Formula & Space group & Case & Functional & Remark & Result \\
\hline
barium nickel ruthenium oxide (Ba₃NiRu₂O₉) & P6₃/mmc & (101̄0)-oriented surface, on: cation & r²SCAN & - & E_ads (H₂O, metal/metalloid ion site) -0.87 eV; E_ads (NH₃, metal/metalloid ion site) -0.60 eV; ΔΔE_ads(H₂O − NH₃) at a metal/metalloid ion site -0.27 eV \\
CoTiO3 & R-3 & (0001) surface, on: cation & r2SCAN+U & - & E_ads (H₂O, metal/metalloid ion site) -0.94 eV; E_ads (NH₃, metal/metalloid ion site) -1.15 eV; ΔΔE_ads(H₂O − NH₃) at a metal/metalloid ion site 0.21 eV \\
vanadium oxide (V₄O₉) & C2/c & (100)-oriented surface, on: cation & r2SCAN+U & with the H2O split & E_ads (H₂O, metal/metalloid ion site) -1.45 eV; ΔΔE_ads(H₂O − NH₃) at a metal/metalloid ion site 0.20 eV \\
copper vanadium oxide (CuVO₄) & C2/c & (110)-oriented surface, on: cation & r2SCAN+U & - & E_ads (H₂O, metal/metalloid ion site) -0.55 eV \\
aluminum vanadium oxide (AlVO₄) & I4̄ & (112)-oriented surface, on: cation & r2SCAN+U & - & E_ads (H₂O, metal/metalloid ion site) -1.88 eV; E_ads (NH₃, metal/metalloid ion site) -2.10 eV; ΔΔE_ads(H₂O − NH₃) at a metal/metalloid ion site 0.23 eV \\
platinum molybdenum oxide (PtMoO₄) & I4̄ & (112)-oriented surface, on: cation & r2SCAN+U & - & E_ads (H₂O, metal/metalloid ion site) -1.86 eV; E_ads (NH₃, metal/metalloid ion site) -2.68 eV; ΔΔE_ads(H₂O − NH₃) at a metal/metalloid ion site 0.82 eV \\
strontium platinum titanium oxide (Sr₆PtTi₅O₁₈) & C2/m & (101̄)-oriented surface, on: cation & r²SCAN & with the H2O split & E_ads (H₂O, metal/metalloid ion site) -1.57 eV \\
gold tantalum tungsten oxide (AuTaWO₆) & C222₁ & (010)-oriented surface, on: cation & r2SCAN+U & - & E_ads (H₂O, metal/metalloid ion site) -0.93 eV; E_ads (NH₃, metal/metalloid ion site) -1.60 eV; ΔΔE_ads(H₂O − NH₃) at a metal/metalloid ion site 0.68 eV \\
brookite (TiO₂) & - & (210)-oriented surface, on: cation & r2SCAN+U & - & E_ads (H₂O, metal/metalloid ion site) -1.19 eV; E_ads (NH₃, metal/metalloid ion site) -1.28 eV; ΔΔE_ads(H₂O − NH₃) at a metal/metalloid ion site 0.09 eV \\
nickel titanium oxide (NiTi₇O₁₆) & P2₁/m & (201̄)-oriented surface, on: cation & r2SCAN+U & - & E_ads (H₂O, metal/metalloid ion site) -1.05 eV \\
copper gallium iridium oxide (Cu₃Ga₂IrO₆) & C2/m & (100)-oriented surface & r²SCAN & - & E_ads (H₂O, metal/metalloid ion site) -0.74 eV; E_ads (CO, metal/metalloid ion site) -0.35 eV; ΔΔE_ads(CO − H₂O) at a metal/metalloid ion site 0.39 eV \\
B-Nb₂O₅ & - & (111)-oriented surface, on: cation & r²SCAN & - & E_ads (H₂O, metal/metalloid ion site) -1.25 eV; E_ads (NH₃, metal/metalloid ion site) -1.25 eV; ΔΔE_ads(H₂O − NH₃) at a metal/metalloid ion site 0.00 eV \\
copper manganese oxide (CuMnO₃) & P1̄ & (001)-oriented surface, on: cation & r2SCAN+U & - & E_ads (H₂O, metal/metalloid ion site) -0.89 eV; E_ads (NH₃, metal/metalloid ion site) -1.20 eV; ΔΔE_ads(H₂O − NH₃) at a metal/metalloid ion site 0.31 eV \\
GaVO4 & C2221 & (110) surface, on: cation & r2SCAN+U & - & E_ads (H₂O, metal/metalloid ion site) -1.24 eV; E_ads (NH₃, metal/metalloid ion site) -1.76 eV; ΔΔE_ads(H₂O − NH₃) at a metal/metalloid ion site 0.52 eV \\
NbTiMgCuO₆ & R3̄ & (0001)-oriented surface, on: cation & r2SCAN+U & - & E_ads (H₂O, metal/metalloid ion site) -0.54 eV; E_ads (NH₃, metal/metalloid ion site) -0.90 eV; ΔΔE_ads(H₂O − NH₃) at a metal/metalloid ion site 0.36 eV \\
KMoO₅PCl & P4/nmm & (001)-oriented surface & r2SCAN+U & - & E_ads (H₂O, metal/metalloid ion site) -0.70 eV; E_ads (NH₃, metal/metalloid ion site) -0.59 eV; ΔΔE_ads(H₂O − NH₃) at a metal/metalloid ion site -0.11 eV \\
TiCrSbO₆ & Cmm2 & (100)-oriented surface, on: cation & r2SCAN+U & - & E_ads (H₂O, metal/metalloid ion site) -1.40 eV; E_ads (NH₃, metal/metalloid ion site) -1.80 eV; ΔΔE_ads(H₂O − NH₃) at a metal/metalloid ion site 0.40 eV \\
copper tantalum tungsten oxide (CuTaWO₆) & P4̄2₁m & (001)-oriented surface, on: cation & r2SCAN+U & - & E_ads (H₂O, metal/metalloid ion site) -0.53 eV; E_ads (NH₃, metal/metalloid ion site) -0.84 eV; ΔΔE_ads(H₂O − NH₃) at a metal/metalloid ion site 0.31 eV \\
CaGeB₂O₆ & C2/c & (001)-oriented surface & r²SCAN & with the H2O split & E_ads (H₂O, metal/metalloid ion site) -1.56 eV \\
strontium ruthenium oxide (SrRu₂O₆) & P3̄1m & (101̄1)-oriented surface, on: cation & r²SCAN & - & E_ads (H₂O, metal/metalloid ion site) -0.97 eV; E_ads (NH₃, metal/metalloid ion site) -0.90 eV; ΔΔE_ads(H₂O − NH₃) at a metal/metalloid ion site -0.07 eV \\
wurtzite ZnO & P63mc & (10-10) surface, on: cation & r²SCAN & - & E_ads (H₂O, metal/metalloid ion site) -1.12 eV; E_ads (NH₃, metal/metalloid ion site) -1.18 eV; ΔΔE_ads(H₂O − NH₃) at a metal/metalloid ion site 0.06 eV \\
titanium oxide (Ti₄O₅) & I4/m & (130)-oriented surface & r2SCAN+U & - & E_ads (H₂O, metal/metalloid ion site) -0.76 eV; E_ads (NH₃, metal/metalloid ion site) -0.87 eV; ΔΔE_ads(H₂O − NH₃) at a metal/metalloid ion site 0.11 eV \\
MgNiGa2(BO3)4 & P-1 & (212) surface, on: cation & r²SCAN & - & E_ads (H₂O, metal/metalloid ion site) -1.78 eV; E_ads (NH₃, metal/metalloid ion site) -2.40 eV; ΔΔE_ads(H₂O − NH₃) at a metal/metalloid ion site 0.62 eV \\
cobalt gallium oxide (CoGa₅O₉) & P1̄ & (110)-oriented surface & r²SCAN & - & E_ads (H₂O, metal/metalloid ion site) -1.14 eV; E_ads (NH₃, metal/metalloid ion site) -1.70 eV; ΔΔE_ads(H₂O − NH₃) at a metal/metalloid ion site 0.56 eV \\